DFT results

RhCrAs (10-10) (space group P-62m), 11.1 Å film / DFT-r2SCAN (remark: not the ground state) / surface energy γ: 1.48 J/m^2
AlIn$_2$PAs$_2$ (space group I-4m2) / DFT-HSE06 / formation enthalpy: -0.44 eV per atom
LaCuOTe (space group P4/nmm), neutral O vacancy, 32-atom cell, from the pure elements / DFT-r2SCAN / formation enthalpy: 6.64 eV
Tl$_3$RbI$_4$ (space group Cmmm), neutral iodine vacancy (next to 1 Rb and 5 Tl), 32-atom cell / DFT-r2SCAN / mean outward relaxation of the nearest neighbours around the defect: -0.103 angstrom / max. displacement of host atoms: 0.413 angstrom